We ran r²SCAN+rVV10 on Hf0.5Zr0.5O2 (Pca2₁) ((111) film, biaxial strain ε = -3%, one quasi-random cation arrangement in a Hf16Zr16O64 cell) and found that its mean Z* of Hf is 5.25 e, its mean Z* of Zr is 5.34 e and its mean Z* of O is -2.65 e.